Simulation summary

Q: What does hybrid DFT (HSE06) give for a Se-for-O substitution in InGaZnO4 in P2/m (cation-ordered structure, O site coordinated by 1 Ga + 3 In, average distance 2.15 Å, total magnetic moment 1 μB for q = +3 and 0 μB for q = +2, metastable configuration for q = +2) (remark: it has rearranged away from the named sites; one charge is never the lowest (negative U); an unsure charge correction; one vibration describes it poorly; such barriers missed their lab check, and real ones can be far lower)?
A: The Marcus activation energy for electron capture by the defect in charge state +3 is 0.21 eV, the hole capture barrier E_b (classical, CCD, initial charge state q = +2) is 0.08 eV and the Marcus barrier for hole capture in charge state +2 is 0.11 eV.